First-principles data

Formula	Functional	Remark	log10 of the pseudo-first-order rate constant in s⁻¹ at 100 Pa of co-reactant and 200 °C	log10 of the pseudo-first-order rate constant in s⁻¹ at 100 Pa of co-reactant and 300 °C	log10 of the pseudo-first-order rate constant in s⁻¹ at 100 Pa of co-reactant and 400 °C
gas-phase reaction LiCp + H2O → Li(OH) + CpH	transition-state theory on CCSD(T)//PBE0-D3(BJ)	not checked against measurements; the saddle lies below the separated products; the barrier from the reactants' complex may be much higher	-0.6	0.5	1.1
the gas-phase reaction SiH3(NiPr2) + NH3 → SiH3(NH2) + HNiPr2	transition-state theory on PBE0-D3(BJ)	not checked against measurements; the barrier from the reactants' complex may be much higher	-10.3	-8.3	-6.8